Simulation summary

DFT (PBEsol) gives hexagonal Hf3Zr3PdSb2 (P-62m) a formation energy of -0.6 eV atom⁻¹.
HSE06 hybrid DFT predicts that orthorhombic Cd7Cu (Fmmm) (remark: doubtful: it relaxed to a cell whose proportions differ from the given one's by over 8%) has a formation energy of 0.0 eV atom⁻¹.
DFT-LDA predicts that tetragonal BaAgCuSb2 (P4/nmm) has a formation energy of -0.5 eV atom⁻¹.
r2SCAN+D3(BJ) gives monoclinic InSb (C2/m) (remark: doubtful: it includes the strain energy of another functional's geometry) a formation energy of 0.1 eV atom⁻¹. Experiment gives InSb (F-43m) a formation enthalpy of -7.44 kcal/mol (298 K).
HSE06 hybrid DFT gives hexagonal KTaO2 (P6_3/mmc) a formation energy of -2.2 eV atom⁻¹.
TM predicts that hexagonal HfPdBi (P-62m) has a formation energy of -0.2 eV atom⁻¹.
r2SCAN meta-GGA predicts that orthorhombic Na2AgP (Cmcm) has a formation energy of -0.4 eV atom⁻¹.
PET-OMat-S (machine-learned potential) predicts that FePdNi6 (P-6m2) has a formation energy of 0.0 eV atom⁻¹.
PET-OMat-S (machine-learned potential) predicts that Rb2Au2HfTe4 (C2/m) has a formation energy of -0.7 eV atom⁻¹.
r2SCAN meta-GGA gives a sheet of BiOBr a formation energy of -1.3 eV atom⁻¹.
MACE-MPA-0 (machine-learned potential) predicts that orthorhombic SrCu2SiSe4 (I222) has a formation energy of -0.7 eV atom⁻¹.
TM gives orthorhombic HfNb3Pt8 (Immm) (remark: doubtful: it includes the strain energy of another functional's geometry) a formation energy of -0.7 eV atom⁻¹.
r2SCAN+rVV10 predicts that orthorhombic ordered Cd0.5Zn0.5CuO2 (Imm2) has a formation energy of -0.8 eV atom⁻¹.
DFT (PBEsol) predicts that triclinic Co2Ni3Pt5Cu6 (P1) (P1 order with 41% unlike pairs) has a formation energy of 0.0 eV atom⁻¹.
SCAN predicts that trigonal CsInCdCl6 (P312) (remark: doubtful: it includes the strain energy of another functional's geometry) has a formation energy of -1.6 eV atom⁻¹.
r2SCAN meta-GGA predicts that Zn3SeTe2 (C222) has a formation energy of -0.5 eV atom⁻¹.
r2SCAN meta-GGA predicts that Cs2UBr6 (Fm-3m) (remark: doubtful: the cells may be in different spin or electronic states, so their differences needn't come from the stated change) has a formation energy of -2.0 eV atom⁻¹.
RPA@r2SCAN predicts that W2Nb2C3 (C2/m) has a formation energy of -0.3 eV atom⁻¹.
PET-OMat-S (machine-learned potential) predicts that FePd4Mn4 (C2/m) (remark: not the ground state) has a formation energy of -0.1 eV atom⁻¹.
BLYP predicts that trigonal BaZrV2O8 (P-3m1) (remark: doubtful: it includes the strain energy of another functional's geometry) has a formation energy of -3.0 eV atom⁻¹.
r2SCAN meta-GGA gives Sn3PbSe2Te2 (Fmm2) a formation energy of -0.4 eV atom⁻¹.
HSE06 hybrid DFT predicts that hexagonal ScCuPb (P6_3mc) has a formation energy of -0.4 eV atom⁻¹.
DFT-LDA gives orthorhombic MnTe5 (Cmmm) (remark: not the ground state; doubtful: it includes the strain energy of another functional's geometry) a formation energy of 0.1 eV atom⁻¹.
DFT-LDA predicts that Cs2LiIrO6 (Fm-3m) (remark: doubtful: it includes the strain energy of another functional's geometry) has a formation energy of -1.3 eV atom⁻¹.
HSE06 hybrid DFT gives orthorhombic Y4AsSb2Se (Imma) (Imma order with 46% unlike pairs) (remark: doubtful: it includes the strain energy of another functional's geometry) a formation energy of -1.7 eV atom⁻¹.
PET-OMat-S (machine-learned potential) predicts that tetragonal CoRu2Ni2 (I4mm) has a formation energy of 0.2 eV atom⁻¹.
LAK predicts that GaAl4N5 (Imm2) has a formation energy of -1.4 eV atom⁻¹.
SevenNet-0 (machine-learned potential) predicts that orthorhombic TiMo6Cr (Cmmm) has a formation energy of -0.1 eV atom⁻¹.
GAM gives trigonal In4Al2SbAs5 (P3m1) a formation energy of 0.1 eV atom⁻¹.
revTPSS predicts that Cs2IrCl4IBr (I4mm) (remark: doubtful: it includes the strain energy of another functional's geometry) has a formation energy of -1.1 eV atom⁻¹.
DFT (PBEsol) predicts that trigonal ordered Cd0.125Hg0.375Zn0.5S (P3m1) has a formation energy of -0.5 eV atom⁻¹.
r2SCAN meta-GGA predicts that TaV2C2 (R-3m) has a formation energy of -0.6 eV atom⁻¹.